Simulation summary

Sr3AlSbO7 (I4mm)
functional: r²SCAN
minimum Al–O interatomic distance: 1.86 Å
minimum Sb–O interatomic distance: 1.91 Å
minimum Sr–O interatomic distance: 2.35 Å

Tl3NbSe2S2 (Fmm2)
functional: r2SCAN+rVV10
minimum Nb–S interatomic distance: 2.27 Å
minimum Nb–Se interatomic distance: 2.42 Å
minimum Tl–S interatomic distance: 3.08 Å

Fr3K2H5 (C2/m)
functional: r2SCAN+rVV10
minimum K–H interatomic distance: 2.84 Å
minimum Fr–H interatomic distance: 3.05 Å

C7H12Cl3NO4S (P-1)
functional: r2SCAN+rVV10
minimum C–S interatomic distance: 1.81 Å

CeOF (R-3m)
functional: r2SCAN+U
minimum Ce–O interatomic distance: 2.39 Å
minimum Ce–F interatomic distance: 2.56 Å

Rb2Pa(IO3)6 (R-3)
functional: r²SCAN
minimum I–O interatomic distance: 1.80 Å
minimum Pa–O interatomic distance: 2.26 Å
minimum Rb–O interatomic distance: 3.00 Å

iridium boride (IrB3) (P-6m2)
functional: r²SCAN
NN B–B separation: 1.59 Å
minimum Ir–B interatomic distance: 2.26 Å

Sr2ZnAl intermetallic (P21/m)
functional: r²SCAN
minimum Zn–Al interatomic distance: 2.55 Å
minimum Sr–Zn interatomic distance: 3.27 Å

TiCuIn intermetallic (P63/mmc)
functional: r²SCAN
minimum Cu–In interatomic distance: 2.56 Å
NN Ti–Ti separation: 2.93 Å

NaGd(SO4)2 (P21/m)
functional: r²SCAN
minimum S–O interatomic distance: 1.45 Å
minimum Gd–O interatomic distance: 2.31 Å
minimum Na–O interatomic distance: 2.32 Å

rubidium calcium cadmium bromide (Rb2CaCdBr6) (P21/c)
functional: r2SCAN+rVV10
minimum Cd–Br interatomic distance: 2.76 Å
minimum Ca–Br interatomic distance: 2.86 Å
minimum Rb–Br interatomic distance: 3.41 Å

SbP4O12 (P21)
functional: r²SCAN
minimum P–O interatomic distance: 1.46 Å
minimum Sb–O interatomic distance: 2.09 Å

thallium palladium indium fluoride (TlPdInF6) (C2)
functional: r²SCAN
minimum Pd–F interatomic distance: 1.98 Å
minimum In–F interatomic distance: 2.01 Å
minimum Tl–F interatomic distance: 2.61 Å

Ca4Ru intermetallic (Ibam)
functional: r2SCAN+rVV10
minimum Ca–Ru interatomic distance: 2.89 Å

cesium neptunium sulfide (CsNpS2) (P63/mmc)
functional: r2SCAN+rVV10
minimum Np–S interatomic distance: 2.84 Å
minimum Cs–S interatomic distance: 3.48 Å

SrCa5Po6 (C2/m)
functional: r2SCAN+rVV10
minimum Ca–Po interatomic distance: 3.21 Å
minimum Sr–Po interatomic distance: 3.34 Å